Computed values

formula, symmetry, case, method, computed VBM–CBM gap [eV], measured
AgAuTe, C2/m, "(001) surface, 22.2 Å film", HSE06 hybrid DFT, 0.00, -
Ag2Au2AsF, Fdd2, "(010) surface, 3.6 Å film", HSE06 hybrid DFT, 1.76, -
rhombohedral At2Cd, No. 166, "2D slab, number of layers: 3", DFT-LDA, 1.38, -
monoclinic MgN6Ti5, No. 12, -, r2SCAN meta-GGA, 0.00, -
cubic CaH2, No. 225, -, r2SCAN0, 2.03, -
tetragonal CsFI, No. 139, -, HSE06 hybrid DFT, 2.86, -
tetragonal AsNa10O8PTe2, No. 115, -, mBJ, 5.45, -
C40 VSi2, P6222, "(11-20) surface, 5.3 Å film", r2SCAN+D3(BJ), 0.00, "bulk VSi2 (P6222): band gap = 0 eV (a metal, no gap)"
orthorhombic Au2Nb2Rh, No. 71, "(001) surface plane, 14.3-Å-thick slab", HISS+SOC, 0.00, -
orthorhombic In3Sr2, No. 43, "(100) surface plane, 8.5-Å-thick slab", HSE06 hybrid DFT, 0.00, -
tetragonal Nb2W, No. 139, "(001) surface plane, 9.7-Å-thick slab", HSE06 hybrid DFT, 0.00, -
triclinic P2Ta, No. 2, -, HSE06 hybrid DFT, 0.00, -